tetragonal Ag4PtSe3 (I4/m) by r²SCAN+rVV10 -> crystallographic density Dx 8.98 g/cm3, signed distance to the hull of all other phases (positive above) 207 meV/atom, cohesive energy 3.37 eV atom⁻¹, D(EF) 0.40 per eV per atom
rhombohedral CoNi (R-3m) by r2SCAN meta-GGA -> crystallographic density Dx 9.18 g/cm3, signed distance to the hull of all other phases (positive above) 32 meV/atom, cohesive energy 4.68 eV atom⁻¹, D(EF) 1.08 per eV per atom
NiSc2O5 (Cmcm) by r²SCAN+U -> crystallographic density Dx 3.97 g/cm3, signed distance to the hull of all other phases (positive above) 186 meV/atom, D(EF) 0.09 per eV per atom
orthorhombic AgHgBr3 (Pmn21) by r²SCAN+rVV10 -> crystallographic density Dx 6.47 g/cm3, signed distance to the hull of all other phases (positive above) 27 meV/atom, cohesive energy 2.14 eV atom⁻¹
orthorhombic TiSb2O7 (Pnma), without spin polarization by r²SCAN+rVV10 -> crystallographic density Dx 6.01 g/cm3, cohesive energy 5.07 eV atom⁻¹
Cs2MgNbTe4 (I-42m) by r2SCAN meta-GGA -> crystallographic density Dx 4.65 g/cm3, signed distance to the hull of all other phases (positive above) 143 meV/atom, cohesive energy 3.23 eV atom⁻¹
monoclinic CrNiSi2 (P21) by r2SCAN meta-GGA -> crystallographic density Dx 6.04 g/cm3, signed distance to the hull of all other phases (positive above) 91 meV/atom, cohesive energy 4.66 eV atom⁻¹, D(EF) 0.28 per eV per atom
rhombohedral Er(OH)Se (R-3m) by r²SCAN+rVV10 -> crystallographic density Dx 7.00 g/cm3, signed distance to the hull of all other phases (positive above) 18 meV/atom
YVO4 (P21/c) by r2SCAN meta-GGA -> crystallographic density Dx 4.55 g/cm3, cohesive energy 6.57 eV atom⁻¹ [observed: YVO4 (I41/amd): density = 4.22 g/cm³ (298 K)]
simple hexagonal Sn, without spin polarization by r²SCAN+rVV10 -> crystallographic density Dx 7.29 g/cm3, cohesive energy 3.39 eV atom⁻¹, D(EF) 0.464 per eV per atom [observed: Sn (phase not stated): density = 7.3 g/cm³ (293 K, higher of two allotrope values), cohesive energy = 302 kJ/mol (heat of sublimation at 0 K, vapor pressure)]
Nb4P3N (P-6m2) by r²SCAN+rVV10 -> crystallographic density Dx 6.78 g/cm3, signed distance to the hull of all other phases (positive above) 104 meV/atom, cohesive energy 6.41 eV atom⁻¹, D(EF) 0.29 per eV per atom
TiCu4As2P2 (P-3m1) by r²SCAN+rVV10 -> crystallographic density Dx 6.16 g/cm3, signed distance to the hull of all other phases (positive above) -3 meV/atom, cohesive energy 4.19 eV atom⁻¹, D(EF) 0.24 per eV per atom